Simulation summary

Crystal  Space group  Functional  Result
Co₇Ir  Fm3̄m  r2SCAN  Ir atomic magnetic moment μ(Ir) 0.79 μB
CaThB₈  Cmmm  r2SCAN  real part of the dielectric function at 633 nm 3.2; ε″(633 nm) 8.7
TaFeRuIr  Pmmm  r2SCAN  minimum Fe–Ir interatomic distance 2.66 Å; minimum Ta–Ru interatomic distance 2.66 Å
Sr₅Al₅Sb  P6̄m2  r2SCAN  ρλ along the worst axis 430 ×10⁻¹⁶ Ω m²
C₂₈H₂₂N₄O₂  P1̄  r2SCAN+rVV10  bulk modulus divided by modulus of rigidity 2.65; longitudinal sound velocity 3.74 km s⁻¹; transverse acoustic velocity 1.88 km s⁻¹; mean acoustic wave velocity 2.11 km s⁻¹; Debye temperature 296 K; minimal lattice thermal conductivity (k_min) 0.93 W/m-K
Mg₃PdAg₂  P4/mmm  r2SCAN  unscreened plasma energy of the conduction electrons 7.89 eV; lowest principal unscreened plasma frequency 7.30 eV; energy of the lowest plasmon mode 7.87 eV; Q_LSP (−ε′/ε″) at 633 nm 1.5; solar absorptivity of the opaque material 17 %; visible transmittance T_vis at a film thickness of 10 nm 36 %
Tl₂VCl₅F  I4mm  r2SCAN+U+rVV10  total magnetic moment per atom 0.00 μB per atom
MoPd₄  I4/m  r2SCAN  average Bader charge of Mo 1.07 e; average Bader charge of Pd -0.27 e
Hf₃Mo₃As₂P  P6̄2m  r2SCAN  ρλ along the worst axis 47.3 ×10⁻¹⁶ Ω m²
orthorhombic LiVO(PO₄)  -  r2SCAN+U  average Bader volume per Li atom 3.0 Å3; average Bader volume per V atom 7.1 Å3; average Bader volume per P atom 2.7 Å3; average Bader volume per O atom 14.2 Å3
Fe₄SnAs₁₂  Im3̄  r2SCAN  highest NQR transition frequency for As 63.0 MHz
C₁₅H₁₆BrNO₄  P2₁  r2SCAN+rVV10 shifted to the HSE06 gap  optical absorption edge at 1 μm⁻¹ (direct transitions only) 4.97 eV; calculated optical absorption onset relative to Eg 0.10 eV; optical absorption edge at 10 μm⁻¹ (direct transitions only) 5.11 eV; absorption coefficient at 589 nm from direct transitions 0.00 per μm; ideal solar cell efficiency for a 0.5 μm thick absorber with direct absorption only 0.0 %